compound; symmetry; system; theory; E_vac − E_CBM [eV]
vanadyl molybdate; Cm; (010) face, 7.4 Å thick film; BLYP; 4.78